Calculated properties

According to r2SCAN, V₂Co₄PtGeSi₄ [I4mm] has a density of states within about 0.4 eV of the Fermi level of 0.407 states/eV per atom, a spin polarisation near the Fermi level of 24.28 % and a largest spin moment on one atom of 0.744 μB. According to r2SCAN, Sn3Cd4S3Se4 [R3m] (on the lattice of Sn3Ge4S3Se4) has a density of states within about 0.4 eV of the Fermi level of 0.073 states/eV per atom. At the r²SCAN+rVV10 level, Ta₃Pb [I4̄2m] ((110) in-plane biaxial strain of -4.5%, no out-of-plane cell relaxation) shows a density of states within about 0.4 eV of the Fermi level of 0.597 states/eV per atom. At the TPSS level, Nb₈Ta₃AlMo₄ [Pm3̄m] shows a density of states within about 0.4 eV of the Fermi level of 0.921 states/eV per atom. According to LDA, HfTa₃Zn₈ [P3m1] has a density of states within about 0.4 eV of the Fermi level of 0.756 states/eV per atom. At the r2SCAN level, SrCd₂YTe₄ [Cmmm] shows a density of states within about 0.4 eV of the Fermi level of 0.258 states/eV per atom and an energy relative to the P2/m order of -67.33 meV/atom. According to r2SCAN, FeCo₄Pt₆Mn [Pmm2] has a density of states within about 0.4 eV of the Fermi level of 0.702 states/eV per atom, a spin polarisation near the Fermi level of -49.71 % and a largest spin moment on one atom of 3.826 μB. At the HSE06 level, Os₂Au₅Si [Pbam] shows a density of states within about 0.4 eV of the Fermi level of 0.422 states/eV per atom. At the r2SCAN level, Mn₈CoNi₃Al₄ [P4̄3m] (remark: doubtful: the cells may be in different spin or electronic states, so their differences needn't come from the stated change) shows a density of states within about 0.4 eV of the Fermi level of 0.834 states/eV per atom, a spin polarisation near the Fermi level of -52.04 % and a largest spin moment on one atom of 3.463 μB. According to LDA, URuB4 [Cmmm] has a density of states within about 0.4 eV of the Fermi level of 0.965 states/eV per atom. According to PBEsol, TaMoCN [P3m1] (ε_biax = +0.5% in the (0001) plane) has a density of states within about 0.4 eV of the Fermi level of 0.406 states/eV per atom, an energy relative to the unstrained cell of 1.139 meV/atom and a mean in-plane stress, positive in tension of 3.570 GPa. According to PBEsol, Mo3Si4C7 [R3m] (at 10 GPa) (remark: doubtful: the average over energy may be far from the value at the Fermi level itself, and can even change the other way) has a density of states within about 0.4 eV of the Fermi level of 0.350 states/eV per atom. At the optB86b-vdW level, MnRuZnGa [F-43m] (spins up-up-down-down) shows a density of states within about 0.4 eV of the Fermi level of 0.757 states/eV per atom, a largest spin moment on one atom of 2.785 μB and an energy relative to the parallel start of 203.3 meV per Mn atom. According to LDA, Ba₂Cu₂BiAs [P6̄m2] (pressure: 0.5 GPa) has a density of states within about 0.4 eV of the Fermi level of 0.237 states/eV per atom. According to r²SCAN+D3(BJ), HfTaTeSSe₂ [C2/m] (ε_biax = +0.8% in the (010) plane) has a density of states within about 0.4 eV of the Fermi level of 0.369 states/eV per atom, an energy relative to the unstrained cell of 0.684 meV/atom and a mean in-plane stress, positive in tension of 0.639 GPa. At the PBEsol level, TiMoSi6C8 [R3m] (at 5 GPa) shows a density of states within about 0.4 eV of the Fermi level of 0.147 states/eV per atom. At the PBEsol level, La₃Ni₂Sn₇ [Cmmm] (-2.4% axial strain along [010] at fixed cross-section) shows a density of states within about 0.4 eV of the Fermi level of 0.412 states/eV per atom and a uniaxial stress, positive in tension of -3.792 GPa. According to HSE06, Ga₂AlN₂Sb [P6₃mc] (remark: doubtful) has a density of states within about 0.4 eV of the Fermi level of 0.140 states/eV per atom. At the vdW-DF-cx level, TaW3S5Se3 [Cm] (-2% biaxial strain in the (100) plane) shows a density of states within about 0.4 eV of the Fermi level of 0.287 states/eV per atom. At the TM level, K₂CoTe₂ [Ibam] (non-spin-polarized) (remark: doubtful: the average over energy may be far from the value at the Fermi level itself, and can even change the other way) shows a density of states within about 0.4 eV of the Fermi level of 0.876 states/eV per atom. At the HSE12 level, MnCu₅Al [P4/mmm] (keeping the MnAu₅Al lattice) shows a density of states within about 0.4 eV of the Fermi level of 0.280 states/eV per atom and a largest spin moment on one atom of 4.765 μB. At the r²SCAN-L level, V9O17 [P-1] (+1.5% biaxial strain in the (001) plane) (remark: doubtful: the cells may differ in a second way, such as a distortion that only some of them made, so their differences needn't come from the stated change) shows a density of states within about 0.4 eV of the Fermi level of 0.471 states/eV per atom and a largest spin moment on one atom of 1.423 μB. At the PBEsol level, Zr3Ta4C7 [R3m] (-4.5% biaxial strain in the (0001) plane, other dimensions held) shows a density of states within about 0.4 eV of the Fermi level of 0.256 states/eV per atom, an energy relative to the unstrained cell of 116.1 meV/atom and a mean in-plane stress, positive in tension of -38.99 GPa. At the r2SCAN level, Pd8Sn2Bi [C2/m] (+0.8% uniaxial strain along [100]) shows a density of states within about 0.4 eV of the Fermi level of 0.423 states/eV per atom, an energy relative to the unstrained cell of 0.219 meV/atom and a uniaxial stress, positive in tension of 0.566 GPa.